Computed values

1. ordered GaSb<sub>0.5</sub>As<sub>0.5</sub> (#115), 2:2 superlattice: PET-OMAD-S (machine-learned potential) polycrystalline shear modulus in the Voigt-Reuss-Hill approximation 30.59 GPa, E<sub>Hill</sub> 77.48 GPa, ν<sub>VRH</sub> 0.266, H<sub>V</sub> (empirical estimate) 4.619 GPa, longitudinal acoustic velocity (polycrystalline average) 4.191 km s⁻¹, transverse wave speed c<sub>T</sub> in a polycrystalline solid 2.365 km s⁻¹
2. MgCdSi<sub>2</sub>As<sub>2</sub>P<sub>2</sub> (#5), 1:1 superlattice: DFT (r2SCAN) conduction-band effective mass 0.42 m₀
3. Cd4AsPCl2 (Pm), 2 + 2 superlattice: DFT-PBEsol electronic DOS in a window of about ±0.4 eV centered on the Fermi energy 0.121 states/eV per atom
4. MnCo<sub>3</sub> intermetallic (#221): DFT-PBEsol (remark: doubtful) mean atomic volume 9.9 A^3/atom
5. Be<sub>2</sub>Fe<sub>2</sub>CoNiSi<sub>2</sub> (#115), 2:2 superlattice: DFT (LDA) calculated E<sub>gap</sub> 0.00 eV
6. ZrS2, sheet, two layers, parallel, S over S: PBE+D3(BJ) VBM depth below vacuum 6.39 eV
7. Zr<sub>2</sub>TaTiSi<sub>4</sub> (zirconium tantalum titanium silicide) (#6), 1:1 superlattice: DFT-PBE electronic DOS in a window of about ±0.4 eV centered on the Fermi energy 0.411 states/eV per atom
8. Al<sub>3</sub>Au intermetallic (#139): DFT (r2SCAN) mean atomic volume 16.1 A^3/atom
9. ScYInGaN<sub>4</sub> (#160), 1:1 superlattice: DFT-PBEsol hole effective mass (harmonic mean over directions) 0.601 m₀
10. TaNb<sub>3</sub>As<sub>2</sub>P<sub>2</sub> (#25): rSCAN electronic DOS in a window of about ±0.4 eV centered on the Fermi energy 0.206 states/eV per atom
11. NbSe2, sheet: PBE+D3(BJ) unit-cell parameter a 3.429 Å, ⟨d<sub>NN</sub>⟩ 2.599 Å, height difference Δz between the highest and lowest atoms 3.367 Å
12. InAlSbAs (P3m1), 2 + 2 superlattice: DFT-PBEsol electronic DOS in a window of about ±0.4 eV centered on the Fermi energy 0.049 states/eV per atom
13. CdSc<sub>2</sub>Se<sub>4</sub> (cadmium scandium selenide), two-dimensional structure: DFT-PBEsol electron affinity 4.31 eV
14. HgGeSe<sub>2</sub>, two-dimensional structure, bilayer, 0° twist, Se atop Se: DFT-PBEsol (remark: doubtful) VBM depth below vacuum 5.52 eV
15. CsSnBrICl (P4/mmm), 2 + 2 superlattice: DFT-PBEsol heat of formation -1.28 eV per atom
16. Zr<sub>2</sub>TaNbN<sub>4</sub> (zirconium tantalum niobium nitride) (#8), 1:1 superlattice: AM05 electronic DOS in a window of about ±0.4 eV centered on the Fermi energy 0.338 states/eV per atom
17. Cd<sub>3</sub>ZnTe<sub>2</sub>Se<sub>2</sub> (#6): PET-OMAD-S+D3(BJ) (machine-learned potential) mean atomic volume 28.5 A^3/atom
18. cobalt(II) bromide, two-dimensional structure, 2L, θ = 180°, Br aligned over a deeper Br atom: rev-vdW-DF2 unit-cell parameter a 3.681 Å, ⟨d<sub>NN</sub>⟩ 2.567 Å, height difference Δz between the highest and lowest atoms 8.978 Å, centre-to-centre interlayer spacing 6.099 Å
19. ordered In<sub>0.5</sub>Ga<sub>0.5</sub>Se, two-dimensional structure, two monolayers stacked with a 180° twist, selenium over hollow sites: PBE+D3 (remark: doubtful) VBM depth below vacuum 5.71 eV
20. SnBiSbTe<sub>4</sub>, two-dimensional structure, double layer, interlayer rotation 180°, Te at the Sb top site: rev-vdW-DF2 unit-cell parameter a 4.379 Å, ⟨d<sub>NN</sub>⟩ 3.096 Å, height difference Δz between the highest and lowest atoms 25.39 Å, centre-to-centre interlayer spacing 14.16 Å
21. TiTaSi<sub>4</sub> (titanium tantalum silicide) (#22): DFT-PBE unit-cell parameter a 4.817 Å, unit cell dimension b 8.339 Å, unit cell dimension c 8.620 Å, density ρ 6.543 g/cc, ⟨d<sub>NN</sub>⟩ 2.547 Å, average distance from Ti to its 14 nearest neighbors 2.852 Å
22. HfZrTiSnO<sub>8</sub> (#3), 1:1 superlattice: DFT-PBEsol density ρ 5.857 g/cc, ⟨d<sub>NN</sub>⟩ 2.000 Å, unit-cell parameter a 5.540 Å, unit cell dimension b 5.546 Å, unit cell dimension c 5.887 Å, lattice parameter β (conventional cell) 117.8 degrees
23. cobalt ditelluride, two-dimensional structure, bilayer, 0° twist, Te atop Te: MS2 electronic DOS in a window of about ±0.2 eV centered on the Fermi energy 0.442 states/eV per atom
24. RbCaYTe<sub>3</sub> (rubidium calcium yttrium telluride) (#63): DFT-PBE hole effective mass (harmonic mean over directions) 0.878 m₀